DFT (LDA) run on boron nitride [P-6m2], isolated sheet, 3 layers finished: electron affinity = 1.76 eV [measured: BN (cubic, F-43m): electron affinity = -0.3 eV]
DFT (LDA) run on C49-titanium disilicide finished: density of states within about 0.2 eV of the Fermi level = 0.258 states/eV per atom
DFT (LDA) run on calcium nitride bromide [R-3m], neutral Br_i defect, under +2.25% of biaxial strain in the (0001) plane (on the ordered crystal's own axes), 28-atom cell, from the pure elements (remark: doubtful: it includes the strain energy of another functional's geometry) finished: defect formation energy = 1.57 eV
DFT-PBEsol run on MnFeCoPd3Ni6 [Pm] finished: net moment = 1.11 μB per atom
PBE+D3(BJ) run on InGa3SeS3 [P3m1] finished: computed widest gap near the Fermi level = 1.129 eV, computed gap between filled and empty levels = 1.129 eV
DFT-PBE run on Mo2WO9 [Cmmm] finished: elastic Debye temperature = 630.1 K
RPBE run on ScInN2 [C2/m], neutral Sc_In defect, 32-atom cell finished: computed widest gap near the Fermi level = 1.510 eV, computed gap between filled and empty levels = 1.510 eV
DFT-r2SCAN run on GeSi6C6Sn [Cm] finished: density of states within about 0.4 eV of the Fermi level = 0.103 states/eV per atom